compound	symmetry	system	theory	share of the heat-carrying phonons' scattering that is by four-phonon collisions at 300 K by the Boltzmann equation in r2SCAN+U [%]	free path beyond which half of the heat is carried at 300 K by the Boltzmann equation in r2SCAN+U [nm]
orthorhombic ordered W0.5Mo0.5O2	Cmmm	temperature: 300	r2SCAN+U	5.1	78.2